Simulation summary

Formula	Space group	Theory	m_e* [m_0]
ordered BeZn0.5Cd0.5Te2	Pm	DFT (r2SCAN)	0.40
scandium(III) selenide	R-3c	DFT (r2SCAN)	1.08
CaZn3S2Se2	Amm2	r2SCAN+rVV10	0.19
Cs2PbSeSO8	R3m	DFT (r2SCAN)	0.84